First-principles data

| Crystal | Symmetry | System | Theory | Result |
|---|---|---|---|---|
| lonsdaleite (C) | - | As substitutional, 1 in 48 | DFT-PBEsol | a-axis length 2.529 angstrom; length of lattice vector c 4.218 angstrom; average nearest-neighbor distance at the 4-coordinate dopant site 1.795 angstrom; volume change per atom 3.849 % |
| ZrTiBa₂O₆ | Fm3̄m | - | DFT-PBEsol | a-axis length 8.166 angstrom |
| HfSSe | Cm | N incorporated on the S sublattice (site 1 of 3), 11.1% N | PBE+D3(BJ) | a-axis length 13.37 angstrom; length of lattice vector b 3.627 angstrom; length of lattice vector c 8.725 angstrom; average nearest-neighbor distance at the 3-coordinate dopant site 2.044 angstrom; volume change per atom -1.719 % |
| cinnabar HgTe | - | - | DFT-PBEsol | a-axis length 4.513 angstrom; length of lattice vector c 10.19 angstrom |
| rock-salt PbTe | Fm-3m | As substituting for Te, 1 in 16 | DFT-PBE | a-axis length 6.534 angstrom; average nearest-neighbor distance at the 6-coordinate dopant site 3.090 angstrom; volume change per atom -1.564 % |
| pyrite-type OsS₂ | - | Ta incorporated on the Os sublattice, 25% Ta | DFT-PBE | a-axis length 5.776 angstrom; average nearest-neighbor distance at the 6-coordinate dopant site 2.449 angstrom; volume change per atom 6.243 % |
| W₃MoS₈ | Imm2 | vanadium incorporated on the W sublattice (site 1 of 2), 1 in 6 | PBE+D3(BJ) | a-axis length 3.157 angstrom; length of lattice vector b 23.91 angstrom; length of lattice vector c 5.470 angstrom; average nearest-neighbor distance at the 6-coordinate dopant site 2.347 angstrom; volume change per atom -1.165 % |
| AlNi₂As | Pmc2₁ | - | DFT-PBEsol | a-axis length 3.563 angstrom; length of lattice vector b 5.569 angstrom; length of lattice vector c 5.251 angstrom; volumetric mass density 6.990 g/cm³; average nearest-neighbor distance 2.337 angstrom; minimum interatomic distance 2.296 angstrom |